Simulation summary

| Crystal | Symmetry | System | Method | Remark | Result |
|---|---|---|---|---|---|
| Ag4Si3 | No. 107 | - | r2SCAN meta-GGA | - | mass density 7.470 g/cm3; average nearest-neighbor distance ⟨dNN⟩ 2.775 Å; lattice constant a 2.823 Å; c-axis length 28.78 Å; mean bond length between the Si site and its 12 nearest neighbours 2.810 Å |
| Mn2Pt3Pd3 | P1 | on the lattice of Mn2Pt3Ni3 | r2SCAN meta-GGA | - | computed electronic band gap 0.00 eV |
| Fe2YN6 | No. 191 | - | SCAN+rVV10 | doubtful | density of states within about 0.2 eV of the Fermi energy 0.274 states/eV per atom |
| NbZr2ScC4 | No. 2 | - | DFT (PBEsol) | - | volume per atom 12.1 A^3/atom |
| HgS | No. 160 | - | DFT (PBEsol) | - | GH 15.71 GPa; modulus of elasticity (Hill average) 43.36 GPa; stiffness matrix element C11 83.22 GPa; stiffness matrix element C12 52.74 GPa; stiffness matrix element C13 43.80 GPa; stiffness matrix element C33 92.99 GPa |
| CoZrGe | No. 62 | -2% uniaxial deformation along [010] | HSE06 hybrid DFT | - | computed electronic band gap 0.00 eV |
| SnTi3 | No. 221 | +2.25% [110]/[001] shear strain | DFT (PBEsol) | - | density of states within about 0.2 eV of the Fermi energy 1.463 states/eV per atom; ΔE vs. the undeformed cell 2.565 meV/atom; shear component of the stress tensor 2.082 GPa |
| Pt3CoLa2Ge4 | No. 115 | non-spin-polarized | DFT (PBEsol) | - | volume per atom 18.5 A^3/atom |
| ZnRuBa2O6 | No. 225 | - | LAK | not the ground state | density of states within about 0.2 eV of the Fermi energy 0.510 states/eV per atom; DOS spin polarization near EF 100 %; maximum local spin moment 1.521 Bohr magnetons |
| NiPd3Ir | No. 8 | - | DFT-LDA | - | computed electronic band gap 0.00 eV |
| LiNaGeTeO6 | No. 146 | under biaxial strain of +2% in the (0001) plane | r2SCAN meta-GGA | doubtful | hole conductivity effective mass (directional harmonic mean) 4.435 m0 |
| PbSrCu2Lu2S6 | No. 38 | -1.5% uniaxial deformation along [100] | r2SCAN meta-GGA | - | ΔE vs. the undeformed cell 1.648 meV/atom; uniaxial normal stress (compression negative) -1.699 GPa |
| LaCuOTe | No. 129 | - | MACE-MPA-0 (machine-learned potential) | - | enthalpy of formation -1.97 eV atom⁻¹ |
| MoV2SrO8 | No. 12 | under biaxial strain of -1.5% in the (010) plane | r2SCAN meta-GGA | - | maximum local spin moment 1.377 Bohr magnetons; ΔE vs. the undeformed cell 2.370 meV/atom; average of the two in-plane principal stresses (tension taken as positive) -1.561 GPa |
| Cu2Sc2Ba3O5S2 | No. 139 | under biaxial strain of -1% in the (110) plane | r2SCAN meta-GGA | - | effective mass of electrons 0.46 m0 |
| Nb3Co4Ge4 | Immm | - | N12 | - | computed electronic band gap 0.00 eV |
| Pt4SSe6Te | P3m1 | - | BEEF-vdW | doubtful: it includes the strain energy of another functional's geometry | enthalpy of formation -0.30 eV atom⁻¹ |
| Ga4Cr3Mn | No. 123 | - | DFT (PBEsol) | - | wavenumber of the lowest-lying optical phonon at the Brillouin zone centre (negative if imaginary) 90.17 cm^-1 |
| Mg5ZrTa3 | C2/c | - | r2SCAN+SOC | doubtful: it includes the strain energy of another functional's geometry | enthalpy of formation 0.14 eV atom⁻¹ |
| Al2GaP3 | No. 156 | +1.6% uniaxial deformation along [0001] | GFN1-xTB (tight binding) | - | ΔE vs. the undeformed cell 1.964 meV/atom; uniaxial normal stress (compression negative) 1.850 GPa |
| ZnNa4As2 | No. 166 | - | HSE06 hybrid DFT | - | computed electronic band gap 1.19 eV |
| Co5Pd2 | C2/m | - | N12 | doubtful: it includes the strain energy of another functional's geometry | enthalpy of formation 0.08 eV atom⁻¹ |
| Pt2Ni3CuAl6 | Amm2 | - | rev-vdW-DF2 | - | density of states within about 0.4 eV of the Fermi energy 0.332 states/eV per atom |
| HfCs4O4 | No. 12 | - | r2SCAN meta-GGA | - | mean bond length between the Hf site and its 4 nearest neighbours 2.013 Å |